α-In2Se3-type monolayer of AlGaTe3 (Te-Al-Te-Ga-Te from the bottom), the polar form is the one with its fourfold metal below, in a form with one fourfold metal, as in the reversed form, but sheared, on its own relaxed lattice
functional: r2SCAN+rVV10
remark: not checked against measurements; the gap closes away from the polar form, so it's sensitive to the k-mesh; the polar form is unstable
energy relative to the polar phase: -245.75 meV per 5-atom cell

α-In2Se3-type monolayer of Ga2SeTe2 (Se-Ga-Te-Ga-Te from the bottom), AbCaB phase, octahedral–octahedral, middle anion central, in-plane lattice held at the polar value, zero at the polar form with the fourfold cation beneath
functional: r2SCAN+rVV10
remark: not checked against measurements; rough, as the gap is nearly or fully closed; the gap closes away from the polar form, so it's sensitive to the k-mesh; the polar form is unstable
energy relative to the polar phase: 306.68 meV per 5-atom cell